Simulation summary

Calculations on Cs₂RbKCd₄Sb₂As₂ (space group P1) with DFT-HSE06 yield an average bond length from K to its 8 closest atoms of 3.563 angstrom.

With DFT-r2SCAN, we obtain for KAgCl₃ (potassium silver chloride) (space group C2/c) an average bond length from K to its 8 closest atoms of 3.282 angstrom.